DFT results

When a neutral platinum-site vacancy (site 2 of 4) in W-Pt-In compound WPt9In2 (P4/mmm) (24-atom supercell) is calculated with GGA-PBEsol, the density of states within about 0.4 eV of the Fermi energy is 0.517 states/eV per atom.
When CSe3Ta3 (R-3) is calculated with LDA, the density of states within about 0.4 eV of the Fermi energy is 0.413 states/eV per atom.
When Te substituting for B in Ni2B (I4/mcm) (1 in 8) is calculated with GGA-PBEsol, the density of states within about 0.4 eV of the Fermi energy is 0.612 states/eV per atom.
When the Hf-Co-Pt compound Hf6CoPt (Pm-3) is calculated with LDA, the density of states within about 0.4 eV of the Fermi energy is 1.209 states/eV per atom.